{"formula": "Cr-Ru-Ir compound CrRuIr2", "sg": "P4/mmm", "xc": "r²SCAN with spin–orbit coupling", "MCA constant [MJ/m³]": -6.41, "E_MAE [meV per magnetic atom]": -2.2}
{"formula": "Zr-Fe-Zn compound ZrFeZn4", "sg": "F-43m", "xc": "r²SCAN with spin–orbit coupling", "MCA constant [MJ/m³]": 0.15, "E_MAE [meV per magnetic atom]": 0.081}
{"formula": "Ni2Pt8Zn", "sg": "C2/m", "xc": "r²SCAN with spin–orbit coupling", "MCA constant [MJ/m³]": 3.56, "E_MAE [meV per magnetic atom]": 1.8, "magnetic anisotropy field HK [T]": 34, "magnetic hardness parameter": 7.92, "theoretical maximum energy product [kJ/m³]": 14}
{"formula": "Co-Ni-Ir compound Co2NiIr3", "sg": "Cmmm", "xc": "r²SCAN with spin–orbit coupling", "MCA constant [MJ/m³]": 5.34, "E_MAE [meV per magnetic atom]": 0.84}
{"formula": "Fe-Ni-Pd compound Fe2Ni3Pd4", "sg": "C2/m", "xc": "r²SCAN with spin–orbit coupling", "MCA constant [MJ/m³]": 0.31, "E_MAE [meV per magnetic atom]": 0.045, "magnetic anisotropy field HK [T]": 0.79, "magnetic hardness parameter": 0.63, "theoretical maximum energy product [kJ/m³]": 195}
{"formula": "V4GaPN2", "sg": "P-6m2", "xc": "r²SCAN with spin–orbit coupling", "MCA constant [MJ/m³]": 0.023, "E_MAE [meV per magnetic atom]": 0.0065}
{"formula": "Ti-Mn-Co compound TiMn5Co6", "sg": "Immm", "xc": "r²SCAN with spin–orbit coupling", "MCA constant [MJ/m³]": 0.018, "E_MAE [meV per magnetic atom]": 0.0014}
{"formula": "TiMnPd4", "sg": "C2/m", "xc": "r²SCAN with spin–orbit coupling", "MCA constant [MJ/m³]": 0.033, "E_MAE [meV per magnetic atom]": 0.019}
{"formula": "Sc-Mn-Rh compound ScMnRh6", "sg": "P4/mmm", "xc": "r²SCAN with spin–orbit coupling", "MCA constant [MJ/m³]": -0.049, "E_MAE [meV per magnetic atom]": -0.035}
{"formula": "Ni-Pd-Cu compound Ni2Pd8Cu", "sg": "C2/m", "xc": "r²SCAN with spin–orbit coupling", "MCA constant [MJ/m³]": 0.38, "E_MAE [meV per magnetic atom]": 0.18, "magnetic anisotropy field HK [T]": 2.8, "magnetic hardness parameter": 2.02, "theoretical maximum energy product [kJ/m³]": 23}
{"formula": "manganese scandium selenide Mn3Sc3Se8", "sg": "R-3m", "xc": "r²SCAN with spin–orbit coupling", "MCA constant [MJ/m³]": 0.082, "E_MAE [meV per magnetic atom]": 0.057}
{"formula": "nickel gallium germanide Ni6GaGe", "sg": "P4/mmm", "xc": "r²SCAN with spin–orbit coupling", "MCA constant [MJ/m³]": 0.0093, "E_MAE [meV per magnetic atom]": 0.0009}
{"formula": "calcium cobalt gallium boride CaCo2Ga2B", "sg": "P4/mmm", "xc": "r²SCAN with spin–orbit coupling", "MCA constant [MJ/m³]": 0.25, "E_MAE [meV per magnetic atom]": 0.066}
{"formula": "Fe-Co compound FeCo", "sg": "P2_1/m", "xc": "r²SCAN with spin–orbit coupling", "MCA constant [MJ/m³]": 0.12, "E_MAE [meV per magnetic atom]": 0.0082, "magnetic anisotropy field HK [T]": 0.12, "theoretical maximum energy product [kJ/m³]": 220, "experiment": "Fe0.5Co0.5 (alloy): magnetic anisotropy constant -0.0068 MJ/m³ (293 K, K1; composition in %)"}
{"formula": "lead vanadium chloride PbV2Cl6", "sg": "P-31m", "xc": "r²SCAN with spin–orbit coupling", "MCA constant [MJ/m³]": -0.0044, "E_MAE [meV per magnetic atom]": -0.0030}
{"formula": "Hf-Mn compound Hf2Mn", "sg": "P-3m1", "xc": "r²SCAN with spin–orbit coupling", "MCA constant [MJ/m³]": 0.42, "E_MAE [meV per magnetic atom]": 0.15}
{"formula": "CrMnAlC", "sg": "P-3m1", "xc": "r²SCAN with spin–orbit coupling", "MCA constant [MJ/m³]": 0.012, "E_MAE [meV per magnetic atom]": 0.0022}
{"formula": "VPd2Au", "sg": "Cmcm", "xc": "r²SCAN with spin–orbit coupling", "MCA constant [MJ/m³]": 0.086, "E_MAE [meV per magnetic atom]": 0.033}
{"formula": "Ni-Ru-Pt compound NiRu2Pt2", "sg": "I4/mmm", "xc": "r²SCAN with spin–orbit coupling", "MCA constant [MJ/m³]": -1.22, "E_MAE [meV per magnetic atom]": -0.52}
{"formula": "FeNi6Rh", "sg": "P4/mmm", "xc": "r²SCAN with spin–orbit coupling", "MCA constant [MJ/m³]": -0.92, "E_MAE [meV per magnetic atom]": -0.074}
{"formula": "Fe-Pd-Pt compound Fe2Pd3Pt3", "sg": "Pmmm", "xc": "r²SCAN with spin–orbit coupling", "MCA constant [MJ/m³]": 0.74, "E_MAE [meV per magnetic atom]": 0.27, "magnetic anisotropy field HK [T]": 2.0, "magnetic hardness parameter": 1.03, "theoretical maximum energy product [kJ/m³]": 176}
{"formula": "Fe-Ni-Zn compound FeNi15Zn4", "sg": "P4/mmm", "xc": "r²SCAN with spin–orbit coupling", "MCA constant [MJ/m³]": -0.21, "E_MAE [meV per magnetic atom]": -0.018}
{"formula": "Sc-Mn-Ag compound Sc4MnAg3", "sg": "P4/mmm", "xc": "r²SCAN with spin–orbit coupling", "MCA constant [MJ/m³]": 0.015, "E_MAE [meV per magnetic atom]": 0.015}
{"formula": "Ti-Nb-Mn-Rh compound TiNbMnRh", "sg": "P4mm", "xc": "r²SCAN with spin–orbit coupling", "MCA constant [MJ/m³]": 0.029, "E_MAE [meV per magnetic atom]": 0.011}
{"formula": "rubidium europium antimonide RbEuSb", "sg": "P4/nmm", "xc": "r²SCAN with spin–orbit coupling", "MCA constant [MJ/m³]": 0.32, "E_MAE [meV per magnetic atom]": 0.25}
{"formula": "V-Co-Pd compound V2CoPd", "sg": "P4/mmm", "xc": "r²SCAN with spin–orbit coupling", "MCA constant [MJ/m³]": 0.079, "E_MAE [meV per magnetic atom]": 0.0085}
{"formula": "V-Cr-Pt compound VCr2Pt9", "sg": "P4/mmm", "xc": "r²SCAN with spin–orbit coupling", "MCA constant [MJ/m³]": -0.29, "E_MAE [meV per magnetic atom]": -0.11}
{"formula": "V-Ni-Al compound VNi5Al4", "sg": "P4/mmm", "xc": "r²SCAN with spin–orbit coupling", "MCA constant [MJ/m³]": -0.18, "E_MAE [meV per magnetic atom]": -0.14}
{"formula": "Mn-Be compound MnBe2", "sg": "P6_3/mmc", "xc": "r²SCAN with spin–orbit coupling", "MCA constant [MJ/m³]": 0.20, "E_MAE [meV per magnetic atom]": 0.034}
{"formula": "Mn2CoAl", "sg": "P4mm", "xc": "r²SCAN with spin–orbit coupling", "MCA constant [MJ/m³]": -0.11, "E_MAE [meV per magnetic atom]": -0.011}
{"formula": "Ta-Cr-Pt compound Ta2CrPt9", "sg": "P4/mmm", "xc": "r²SCAN with spin–orbit coupling", "MCA constant [MJ/m³]": -1.49, "E_MAE [meV per magnetic atom]": -1.7}
{"formula": "Fe4Co", "sg": "R-3m", "xc": "r²SCAN with spin–orbit coupling", "MCA constant [MJ/m³]": 0.029, "E_MAE [meV per magnetic atom]": 0.0021}